First-principles data

## Pca2₁ ZrO2 with Ge on 6.25% of cation sites, the dopants filling neighbouring cation planes one after another along b, stress-free, Zr30Ge2O64 cell, uniform polarization reversal through the tetragonal structure
DFT (PBEsol) results
remark: not checked against measurements
switching barrier: 4.4 meV per formula unit
energy of the reversed state relative to the start, with the dopants left in place: 0.4 meV per formula unit
spontaneous polarization (half the charge switched along c): 44.2 μC/cm²

## β-Si3N4, C_Si center, neutral, 1e20 defects/cm³, averaged over directions
r2SCAN + T-matrix and Boltzmann transport results
remark: this method missed its lab check; this method makes the pure crystal's conductivity far too high
lattice thermal conductivity at 200 K: 264 W/(m K)
lattice thermal conductivity at 400 K: 113 W/(m K)
lattice thermal conductivity at 600 K: 71.2 W/(m K)

## amorphous In-Zn-O with In:Zn = 1:3, O atom (bonded to 2 In and 2 Zn; 3.16 Å from the defect) at interstitial H (charge -1; as a hydroxyl; nearest metals Zn at 2.3 Å, Zn at 2.5 Å, Zn at 2.6 Å, In at 2.7 Å and Zn at 3.0 Å)
LAK on r2SCAN geometries results
remark: such values missed their lab check; a learned potential made the glass; it may ionize in a larger cell; metals trap two of the electrons, and in HSE06 such forms are almost never as stable as charge +1
quadrupole coupling C_Q of ¹⁷O: 1.40 MHz

## α-cristobalite SiO2(101) with 4.9 Si-H per nm², etch step (*O)3SiH + HF(g) + HF(g) → (*O)2SiHF + *OH + HF(g) (HF breaking the Si-O back bond, with a second HF as the proton's relay), 1.63 nm² cell
HSE06-D3(BJ)//r2SCAN+rVV10 results
calculated gap of the thin slab with its surface states (before the step): 8.43 eV
highest occupied level of the slab (before the step, relative to vacuum): -8.94 eV
lowest unoccupied level of the slab (before the step, relative to vacuum): -0.51 eV
calculated gap of the thin slab with its surface states (at the transition state): 8.13 eV
calculated gap of the thin slab with its surface states (after the step, with any gaseous product gone): 8.08 eV
highest occupied level of the slab (after the step, with any gaseous product gone, relative to vacuum): -8.73 eV

## bond scission of adsorbed SiHF that gives SiF* and H* on rhodium (211)
harmonic transition-state theory on r2SCAN+rVV10//rev-vdW-DF2 results
remark: the same calculation in rev-vdW-DF2 missed its lab check on barriers; the slab's lower magnetic state isn't used
log10 of the forward rate constant in s⁻¹ (200 °C): 11.4
log10 of the forward rate constant in s⁻¹ (300 °C): 11.7
log10 of the forward rate constant in s⁻¹ (400 °C): 11.8
log10 of the backward rate constant in s⁻¹ (300 °C, per site at unit coverages): 1.0

## Si dangling bond with two Si and one O back bonds near the interface of Si(001) with an Al2O3/SiO2 stack, 0.5 Å into the Si from interface 4, the lower (001) face of Si against SiO2, Fermi level at the VBM of Si, against H2 molecules
HSE06 hybrid DFT results
remark: one site in one model; not checked against measurements
formation energy from the H-passivated site (charge +1): 0.84 eV
formation energy from the H-passivated site (charge 0): 1.27 eV
formation energy from the H-passivated site (charge -1): 2.56 eV

## clean (010)-oriented NiSi surface (Pnma convention, b shorter than a and c), surface Si atom (bonded to 4 Ni and Si, and to S of the adsorbate; level with the adsorbate-free surface's top heavy atom) beside reacted EtSH (split into C2H5S (on Si) and H (on Si)), coverage 0.89 per nm²
r2SCAN+rVV10 results
remark: the thin slab distorts; the surface is metastable, as it has a lower form; other products may be lower
shortest bond length Si-Ni: 2.25 Å
longest bond length Si-Ni: 2.38 Å
bond length Si-Si: 2.48 Å
bond length Si-S (to the adsorbate): 2.30 Å

## wurtzite-type GaN with scandium substituted on 25% of the cation sites, (0001) film at +3% biaxial strain, one quasi-random Ga36Sc12N48 cell, uniform polarization reversal through the layered hexagonal structure
r2SCAN meta-GGA results
spontaneous polarization (half the charge switched along c): 107.0 μC/cm²

## free-standing (110)-cut membrane of rutile-structured GeO2 (P42/mnm) comprising 4 cationic layers, 2×1 cell, with 2 × (O replaced by NH) on each face per 36 Å² cell
r2SCAN+rVV10 results
remark: not checked against measurements
mean bond length of N bound to 3 cations (at the surface): 1.86 Å
mean Bader charge of N bound to 3 cations (at the surface): -1.54 e
mean bond length of NH2 bound to 2 cations (at the surface): 1.97 Å
mean Bader charge of NH2 bound to 2 cations (at the surface): -0.46 e
mean bond length of O bound to 2 cations (at the surface): 1.80 Å
mean Bader charge of O bound to 2 cations (at the surface): -1.26 e

## the gas-phase dissociative ionization e⁻ + Zr(SH)2 → Zr(SH) + SH⁺ + 2 e⁻
B2GP-PLYP-D3(BJ)//ωB97X-D3(BJ) results
remark: not checked against measurements; a ground state's spin is unsure
thermochemical threshold energy at 0 K: 14.49 eV

## fluorinated (010) face of β-phase Ga2O3 in a rearranged configuration with both terminal and bridging F atoms, after adsorbing 0.7 molecules of HF per square nanometer, reaction HF(g) → HF(surface, split or whole), 1.37 nm² cell
HSE06//r2SCAN+rVV10 results
remark: not checked against measurements; a rebuilt layer, which a real surface needn't reach
mean reaction energy (from zero up to this coverage): -0.68 eV

## the aqueous cleavage of the Si-O bond of Si(OH)3-OCH3 (a cluster model of deposited SiO2) by F⁻, 3 further explicit waters, etchant at 1 mol/L, associative path
DLPNO-CCSD(T)/CBS//B3LYP-D4 plus ωB97M-V/SMD solvation results
remark: this method missed its lab check
Gibbs energy barrier at 25 °C (largest rise from the reactants or any minimum reached first): 74.8 kJ/mol
log10 of the Eyring rate per bond in s⁻¹ (25 °C, 1 mol/L of etchant): -0.3

## cubic Ti4P3 (I-43d, cubic)
r2SCAN+rVV10//rev-vdW-DF2 results
remark: not checked against measurements
harmonic enthalpy of formation at 298 K (from solid Ti and black phosphorus): -1.282 eV/atom

## clean (100) surface of TiN, reaction Ru(dmbd)(CO)3 → Ru(dmbd)(CO)2* + CO* (Ru(dmbd)(CO)3 = tricarbonyl(2,3-dimethylbutadiene)ruthenium) at a full inhibitor layer of ethanol (bound by EtOH → C2H5O* + ½ H2; 6.7 per nm²), less one molecule per cell,, 1.78 nm² cell, gas at 10 Pa
transition-state theory on r2SCAN+rVV10 results
remark: not checked against measurements; its electronic state is in doubt; the product can fall back, so it assumes a further step that takes 1 s; with estimated vibrations
log10 of the net rate per site in s⁻¹, ignoring competing reactions (150 °C): -20.0
log10 of the net rate per site in s⁻¹, ignoring competing reactions (250 °C): -19.3
log10 of the net rate per site in s⁻¹, ignoring competing reactions (350 °C): -18.8

## am-InGaZnO4, Ga atom (bonded to 4 O; 3.08 Å from the defect) at an O vacancy holding one H (charge -1; as H on metal; the missing O was bonded to 2 Ga and 1 Zn; nearest metals Ga at 1.9 Å, Zn at 2.1 Å, Ga at 2.7 Å, Ga at 3.1 Å and Zn at 3.4 Å)
r2SCAN meta-GGA results
remark: such values missed their lab check; a learned potential made the glass; it may ionize in a larger cell; metals trap two of the electrons, and in HSE06 such forms are almost never as stable as charge +1
quadrupole coupling C_Q of ⁷¹Ga: -13.9 MHz
field-gradient asymmetry η: 0.63

## heavily tungsten-doped SnO2 (P42/mnm) with 2.08% tin-site substitution (5.7×10²⁰ cm⁻³), periodic array of neutral dopants, at the undoped r2SCAN lattice, no spin-orbit coupling
r2SCAN meta-GGA results
remark: not checked against measurements
magnetic moment per dopant: 1 μB
magnetic moment on W: 0.77 μB
magnetic moment on W's neighbors: -0.04 μB

## gaseous AsO2H⁻, doublet, anion of: hydridodioxoarsenic
ωB97X-D3(BJ) results
As-O distance (center to ligand): 1.665 Å
As-H distance: 1.569 Å
H-As-O angle: 105 degrees
O-As-O angle: 121 degrees

## bare RuAl (110) substrate, surface Ru atom (bonded to 6 Al and 4 Ru, and to Cl and Al of the adsorbate; 0.1 Å above the adsorbate-free surface's top heavy atom; one of 2 alike) beside intact adsorbed AlMeCl2, coverage 1.00 per nm²
r2SCAN ΔSCF on r2SCAN+rVV10 geometries results
remark: its lab check passed, but had no case like this; at best metastable, as a reacted form is lower
core-level Ru 3d5/2 binding-energy shift (relative to the substrate's own line): 0.14 eV
initial-state part of the Ru 3d5/2 shift (relative to the substrate's own line): 0.21 eV
final-state (screening) part of the Ru 3d5/2 shift (relative to the substrate's own line): -0.07 eV

## the gas-phase reaction ZrF(OMe)3 → Zr(OMe)3 + F
PBE0-D3(BJ) results
remark: not checked against measurements
bond dissociation enthalpy at 298 K: 631.8 kJ/mol
reaction entropy at 298 K and 1 bar: 151 J/(mol K)

## step in which adsorbed CH3C(CH)C(CH2)CH3 and adsorbed O react to give adsorbed CH3C(CH)C(CH)CH3 and adsorbed OH on Ru(10-11)
optB88-vdW//rev-vdW-DF2 results
remark: the same calculation in rev-vdW-DF2 missed its lab check
activation barrier from the separately adsorbed reactants: 1.34 eV

## rutile TiO2 with 2 Ga for Ti and 1 O vacancy in 8 formula units, lowest arrangement found, (101) film clamped to the lattice of IrO2, space group P1, the ideal rutile cell's axes, single domain at 0 K and fixed strain
DFT-LDA results
remark: the same calculation in r2SCAN+rVV10 missed its lab check; for one orientation of the dopants; r2SCAN+rVV10 missed a lab check of how strain shifts anatase's soft mode; undoped rutile TiO2 comes out much too soft
polarization induced by 1 MV/cm (normal to the film, in the softer sense): 6.92 μC/cm²
energy density stored at 1 MV/cm (normal to the film, in the softer sense): 3.47 J/cm³

## the gas-phase ion-pair formation e⁻ + Zn(MeCp) → Zn⁺ + MeCp⁻ + e⁻
r2SCAN-D4//ωB97X-D3(BJ) results
remark: not checked against measurements
thermochemical threshold energy at 0 K: 8.56 eV

## interstitial H in amorphous Ga-Zn oxide (Ga:Zn = 2:1), mean over O sites bonded to 2 Ga + 2 Zn
r2SCAN meta-GGA results
remark: a learned potential made the glass; not checked against measurements
energy relative to the average O site (charge +1): 0.11 eV

## the reaction W((CH3)3CN)2* → W(CH3C(CH2)(CH3)N)((CH3)3CN)* + H* on Si-terminated tetragonal WSi2(112)
harmonic transition-state theory on r2SCAN+rVV10//rev-vdW-DF2 results
remark: the same calculation in rev-vdW-DF2 missed its lab check on barriers
log10 of the forward rate constant in s⁻¹ (200 °C): -2.1
log10 of the forward rate constant in s⁻¹ (300 °C): 0.5
log10 of the forward rate constant in s⁻¹ (400 °C): 2.3
log10 of the backward rate constant in s⁻¹ (300 °C, per site at unit coverages): -7.2